compound, space group, theory, result
PbZrN2, R-3m, SevenNet-0 (machine-learned potential), Voigt–Reuss–Hill shear modulus 50.42 GPa; E_Hill 136.2 GPa; elastic stiffness coefficient c11 271.2 GPa; elastic stiffness coefficient c12 134.7 GPa; elastic stiffness coefficient c13 94.28 GPa; elastic stiffness coefficient c33 204.0 GPa
monoclinic KAuTeSe2, C2/c, PET-OMat-S+D3(BJ) (machine-learned potential), Voigt–Reuss–Hill shear modulus 8.51 GPa; E_Hill 22.96 GPa; ν_H 0.348; longitudinal sound speed in the polycrystalline material 2.458 km/s; shear sound speed (polycrystalline) 1.185 km/s; θ_D from the mean sound velocity 129.7 K